Simulation summary

1. amorphous SiO2 surface with an OH density of 4.1 nm⁻², etch step (*O)Si(OH)3 + H2O(g) → *OH + Si(OH)4(g) (H2O breaking the last Si-O back bond; once the site has reacted with 1 H2O), at a site where one Si atom starts bonded to O at 1.61, O at 1.62, O at 1.63, O at 1.64 Å, 1.45 nm² cell: transition-state theory on RPBE//r2SCAN+rVV10 (remark: r2SCAN+rVV10 missed its lab check on barriers; a higher saddle may lie on the way; one patch of a glass that a learned potential made; one site of one small amorphous model; the surface is metastable, as it has a lower form) log10 r (r in s⁻¹ per free site) from the gas phase at 1 Torr, 25 °C -20.5, log10 r (r in s⁻¹ per free site) from the gas phase at 1 Torr, 250 °C -10.9, log10 r (r in s⁻¹ per free site) from the gas phase at 1 Torr, 600 °C -5.7, log10 of the rate constant (s⁻¹) from the adsorbed state at 25 °C -14.4, log10 of the rate constant (s⁻¹) from the adsorbed state at 250 °C -2.8, log10 of the rate constant (s⁻¹) from the adsorbed state at 600 °C 3.3
2. tetragonal WSi2 (space group I4/mmm): r2SCAN + SOC + Boltzmann transport (remark: the same calculation in r2SCAN missed its lab check) a-axis electron mean free path at 295 K, ρλ/ρph 44.5 nm, electron mean free path in the c direction at 295 K, as the ρλ product over the electron-phonon resistivity 52.3 nm, current-weighted average electronic mean free path in the a direction at 295 K 47.4 nm, c-axis electron mean free path at 295 K (current-weighted average) 52.5 nm
3. reduced-density amorphous InGaZnO4 (ρ = 5.53 g cm⁻³), O atom (bonded to 2 In, 1 Ga and 1 Zn at 1.91 to 2.55 Å), defect-free, quenched sample 1: r2SCAN (remark: such values missed their lab check; a learned potential made the glass) NQCC C_Q for ¹⁷O 2.92 MHz, EFG tensor asymmetry 0.49
4. the gas-phase dissociation ZrF4(OMe2)⁻ → ZrF3(OMe2)⁻ + F: ωB97M-V//ωB97X-D3(BJ) (remark: not checked against measurements; the ion is at best metastable; a dipole-bound anion wouldn't show in this basis) dissociation energy at 0 K 6.24 eV
5. (111) face of silicon capped with hydrogen atoms, neutral In atom on Si's site, 1.15 nm² cell: r2SCAN+rVV10 (remark: this method missed its lab check) segregation energy from the eighth atomic layer to the top atomic layer (negative if favourable) 0.05 eV, segregation energy from the eighth atomic layer to the second atomic layer (negative if favourable) -0.02 eV, segregation energy from the eighth atomic layer to the third atomic layer (negative if favourable) -0.16 eV, segregation energy from the eighth atomic layer to the fourth atomic layer (negative if favourable) -0.03 eV, segregation energy from the eighth atomic layer to the top atomic layer, with that site's H gone to the gas as ½ H2 (negative if favourable) -0.08 eV
6. (110)-oriented SrTiO3/LaAlO3 perovskite superlattice, 1 and 1 cation planes in turn, stress-free, space group Pmma, pseudocubic axes a ≤ b, single domain at 0 K and fixed strain: r2SCAN+rVV10 with PBEsol's Born charges and ε∞ (remark: this method missed its lab check; omits the quantum motion that keeps real SrTiO3 non-polar) k value normal to the layers between fields of ±1 MV/cm 49.0, field-induced out-of-plane polarization at 1 MV/cm 4.25 μC cm⁻², out-of-plane ESD at 1 MV/cm 2.13 J/cm³
7. CH2NH on Al/Sc-terminated Al3Sc(111): r2SCAN+rVV10//rev-vdW-DF2 (remark: the same calculation in rev-vdW-DF2 missed its lab check) adsorption energy E_ads (negative = bound) -2.31 eV, formation energy relative to CH4(g), NH3(g) and H2(g) 0.37 eV
8. HfRhSi (space group Pnma, No. 62), r2SCAN structure, axes b < a < c: r2SCAN + Boltzmann transport with a constant mean free path (remark: this method missed its lab check; the bands' parts of the mean Hall coefficient nearly cancel, so unequal scattering could change even its sign) Hall carrier concentration nH at 295 K (from the magnitude of the mean RH) 8.62 ×10²² cm⁻³, 295 K Hall mobility per nm of MFP 0.439 cm² V⁻¹ s⁻¹
9. 2H-aluminium nitride, Pb substitutional on Al (Pb_Al), charge +1, no free-carrier scattering, 1e20 defects/cm³: r2SCAN + T-matrix and Boltzmann transport (remark: this method missed its lab check on dopants that give free carriers) ⟨τph-def⁻¹⟩ at 2 THz (mass difference only) 11 ns⁻¹, ⟨τph-def⁻¹⟩ at 3 THz (mass difference only) 250 ns⁻¹, ⟨τph-def⁻¹⟩ at 4 THz (mass difference only) 460 ns⁻¹, ⟨τph-def⁻¹⟩ at 6 THz (mass difference only) 81 ns⁻¹, ⟨τph-def⁻¹⟩ at 8 THz (mass difference only) 56 ns⁻¹, ⟨τph-def⁻¹⟩ at 12 THz (mass difference only) 77 ns⁻¹
10. bare Ru(0001) slab, reaction [C4H9O3P]H* + HfCp(NMe2)3 → [C4H9O3P]Hf(C5H5)(NMe2)2* + HNMe2 (HfCp(NMe2)3 = (cyclopentadienyl)tris(dimethylamido)hafnium) at a full inhibitor layer of butylphosphonic acid (bound by BuPO3H2 → PC4H10O3* + ½ H2; 5.7 per nm²), less one molecule per cell,, 1.57 nm² cell, gas at 10 Pa: transition-state theory on optB88-vdW//r2SCAN+rVV10 (remark: not checked against measurements; a spectator ligand has slipped on or left its metal; an unconfirmed saddle; the reference layer relaxed to a lower form; the separated products may be too high; with estimated vibrations) log10(net TOF / s⁻¹) at 150 °C, without competing reactions -21.6, log10(net TOF / s⁻¹) at 250 °C, without competing reactions -18.8, log10(net TOF / s⁻¹) at 350 °C, without competing reactions -16.9
11. monoclinic hafnium(IV) oxide (space group P2_1/c, No. 14), Li substitutional on Hf (Li_Hf), charge -3: HSE06 (remark: rough, as an atom is too loosely held to be harmonic) bond-stretching force constant k between Li and its 7th closest O atom -0.9 eV/Å²
12. reactant complex of the gas-phase reaction Hf(CH3O)3Cp + Si(O)(OSiH3)2 → Hf(OSi(OCH3)(OSiH3)2)(CH3O)2Cp, singlet; second reactant: a molecular model of a silanone, which is an Si=O; surface modeled: silica: ωB97X-D3(BJ) length of the Hf–O bond that is cleaved in the reaction 2.20 Å, Mayer bond order of the reaction's scissile Hf–O bond 0.39, Hf–O distance (bond formed in the reaction) 4.32 Å, Mayer bond order of the Hf–O bond formed in the reaction 0.00, Si–O distance (bond formed in the reaction) 1.72 Å, Mayer bond order of the Si–O bond formed in the reaction 0.81